Q: What does DFT-HSE06 give for CsH2AsO4 (space group Fdd2)?
A: The theoretical energy band gap is 6.00 eV.

Q: What does DFT-PBEsol give for a Rh₃V(311) slab (space group Pm3̄m) (5.7 Å thick film)?
A: The near-Fermi-level density of states (DOS, window half-width ≈ 0.2 eV) is 1.142 states/eV per atom.